Calculated properties

Compound & Symmetry & System & Functional & Result \\
\hline
palmierite-type Ba₃V₂O₈ & - & -1% uniaxial strain parallel to [11̄00] & PBEsol & median optical transition energy 7.437 eV; energy difference ΔE with respect to the unstrained lattice 0.475 meV/atom; σ_uniaxial (tensile > 0) -0.811 GPa \\
Ca₃Sc₂O₆ & No. 139 & - & r2SCAN & calculated E_g^dir 3.404 eV \\